trigonal TeAsCl (space group P3m1), 2D sheet, 2-layer
functional: rVV10
calculated direct band gap: 0.635 eV

tetragonal AgCu2PSe4 (space group I-42m), (100) slab, film thickness 11.4 Å
functional: HSE
calculated direct band gap: 1.931 eV

In5AlAs6 (space group P31m), (10-10) surface, 12.7 Å film
functional: GGA-PBEsol
calculated direct band gap: 0.851 eV

Na4InBr5 (space group I4/m)
functional: r²SCAN+D4
calculated direct band gap: 2.913 eV